| compound | case | theory | remark | quadrupole coupling C_Q of ⁷¹Ga [MHz] | field-gradient asymmetry η |
|---|---|---|---|---|---|
| amorphous In-Ga-Zn oxide (In:Ga:Zn = 1:3:2) | Ga atom (bonded to 4 O; 3.34 Å from the defect) at an O vacancy (charge +2; the missing O was bonded to 2 In and 1 Ga; nearest metals In at 2.2 Å, Ga at 2.8 Å, In at 3.0 Å, Zn at 3.2 Å and Ga at 3.3 Å) | r2SCAN | such values missed their lab check; a learned potential made the glass | 14.5 | 0.79 |
| a-GaZnO (Ga:Zn = 2:1) | Ga atom (bonded to 4 O; 3.99 Å from the defect) at an O vacancy holding two H (charge 0; as two H on metals; the missing O was bonded to 2 Ga and 2 Zn; nearest metals Zn at 1.7 Å, Ga at 2.0 Å, Ga at 2.2 Å, Zn at 2.4 Å and Zn at 3.5 Å) | r2SCAN | such values missed their lab check; a learned potential made the glass | -12.6 | 0.83 |